Calculated properties

Experimentally, Al2O3 (phase not stated) has a mean surface energy of 0.9 J/m². When a (001)-oriented theta-aluminium oxide surface (C2/m, #12) (16.4 Å film) is calculated with PBEsol, the surface energy per unit area is 1.70 J m⁻².

When the (001) surface of B20 NiSi (P213) (8.9 Å film) is calculated with r2SCAN, the surface energy per unit area is 0.92 J m⁻².

We ran PET-OMat-S (machine-learned potential) on the (11-20) surface of GaAl2PAs2 (P3m1) (5.9 Å film) and found that its surface energy per unit area is 0.74 J m⁻².

We ran PBE on the (100) surface of TaNiAl2 (I-4m2) (5.6 Å film) (remark: doubtful: it includes the strain energy of another functional's geometry) and found that its surface energy per unit area is 1.89 J m⁻².

We ran PBE on the (001) surface of YNbO4 (P2/c) (7.9 Å film) (remark: doubtful: it includes the strain energy of another functional's geometry) and found that its surface energy per unit area is 0.80 J m⁻².

Measurements on In (I4/mmm) find a mean surface energy of 0.674 J/m² (high temperature, near melting point). We ran LDA on the (001) facet of indium metal (In) (I4/mmm, #139) (13.6 Å film) (remark: doubtful: it includes the strain energy of another functional's geometry) and found that its surface energy per unit area is 0.62 J m⁻².

We ran PBEsol on the (110) surface of Li2AgPb (F-43m) (4.7 Å film) and found that its surface energy per unit area is 0.67 J m⁻².

Measurements on Pd (fcc, Fm-3m) find a mean surface energy of 2.1 J/m². When the (111) surface of Pd (Fm-3m) (6.8 Å film) is calculated with PBEsol (remark: doubtful: it includes the strain energy of another functional's geometry), the surface energy per unit area is 1.72 J m⁻².

When a (112̄0)-oriented BrKO₃ surface (R3m, #160) (9.1 Å film) is calculated with PET-OMat-S (machine-learned potential), the surface energy per unit area is 0.11 J m⁻².

We ran PBE on the (100) surface of VRuN (I-4m2) (6.1 Å film) and found that its surface energy per unit area is 1.58 J m⁻².

We ran PBE on a (100)-oriented Al₅As₄P surface (I4̄, #82) (17.8 Å film) (remark: doubtful: it includes the strain energy of another functional's geometry) and found that its surface energy per unit area is 1.31 J m⁻².

We ran PBEsol on a (101̄0)-oriented CaMg₂ surface (P6₃/mmc, #194) (5.4 Å film) and found that its surface energy per unit area is 0.70 J m⁻².

We ran MACE-MPA-0 (machine-learned potential) on a (100)-oriented ClCsO₃ surface (Pmn2₁, #31) (6.6 Å film) and found that its surface energy per unit area is 0.20 J m⁻².

When the (101̄0) facet of lanthanum yttriate (LaYO₃) (R32, #155) (6.9 Å film) is calculated with SevenNet-l3i5 (machine-learned potential), the surface energy per unit area is 0.74 J m⁻².

We ran PET-OMat-S (machine-learned potential) on the (10-10) surface of w-BN (P63mc) (8.8 Å film) and found that its surface energy per unit area is 2.05 J m⁻².

We ran PET-MAD-S 1.6+D3(BJ) (machine-learned potential) on a (010)-oriented β-NaFeO2-type zinc germanium dinitride surface (16.2 Å film) and found that its surface energy per unit area is 2.09 J m⁻².

When the (110) surface of rock-salt HfN (Fm-3m) (4.8 Å film) is calculated with PBE, the surface energy per unit area is 2.77 J m⁻².

When a (001)-oriented O₄RuW surface (P4̄2₁m, #113) (5.7 Å film) is calculated with PET-OMat-S (machine-learned potential), the surface energy per unit area is 1.80 J m⁻².

When a (112̄0)-oriented Fe₂N₃V surface (P3m1, #156) (6.0 Å film) is calculated with PBE (remark: doubtful: it includes the strain energy of another functional's geometry), the surface energy per unit area is 1.59 J m⁻².

When a (110)-oriented FeRu₂Sn surface (Fm3̄m, #225) (8.7 Å film) is calculated with WC (remark: doubtful: it includes the strain energy of another functional's geometry), the surface energy per unit area is 2.00 J m⁻².

We ran vdW-DF-C09 on the (101̄0) facet of tantalum(III) nitride (TaN) (P6₃/mmc, #194) (7.5 Å film) (remark: doubtful: it includes the strain energy of another functional's geometry) and found that its surface energy per unit area is 2.90 J m⁻².

We ran PET-OMAD-S+D3(BJ) (machine-learned potential) on the (110) surface of NbAs2 (C2/m) (12.4 Å film) and found that its surface energy per unit area is 2.08 J m⁻².

When a (010)-oriented As₂CrFe surface (Pmc2₁, #26) (12.1 Å film) is calculated with SevenNet-l3i5 (machine-learned potential), the surface energy per unit area is 1.75 J m⁻².

When the (001) facet of tungsten digermanide (WGe₂) (I4/mmm, #139) (8.2 Å film) is calculated with PBEsol, the surface energy per unit area is 1.78 J m⁻².

When a (110)-oriented chalcopyrite CGSe surface (I4̄2d, #122) (17.7 Å film) is calculated with PBE (remark: doubtful: it includes the strain energy of another functional's geometry), the surface energy per unit area is 0.32 J m⁻².

We ran PBE on the (11-20) surface of GaAlN2 (R-3m) (7.4 Å film) and found that its surface energy per unit area is 2.34 J m⁻².

When the (110) facet of strontium boride (SrB₆) (Pm3̄m, #221) (8.8 Å film) is calculated with PET-OMat-S (machine-learned potential), the surface energy per unit area is 2.65 J m⁻².

When a (112̄0)-oriented CGeSi₂ surface (R3m, #160) (5.0 Å film) is calculated with PBEsol (remark: doubtful: the cells may differ in a second way, such as a distortion that only some of them made, so their differences needn't come from the stated change), the surface energy per unit area is 0.83 J m⁻².

When the (111) surface of antifluorite Li2Se (Fm-3m) (10.3 Å film) is calculated with PET-MAD-S 1.6 (machine-learned potential), the surface energy per unit area is 0.35 J m⁻².

When a (110)-oriented Al₂CoCu surface (P4/mmm, #123) (12.2 Å film) is calculated with PBE, the surface energy per unit area is 1.54 J m⁻².

When a (100)-oriented BiIO₂Sr surface (Cmcm, #63) (5.9 Å film) is calculated with MACE-MPA-0 (machine-learned potential), the surface energy per unit area is 0.65 J m⁻².

We ran PET-OMAD-S (machine-learned potential) on the (11-20) surface of InAl2As3 (P3m1) (4.2 Å film) and found that its surface energy per unit area is 0.58 J m⁻².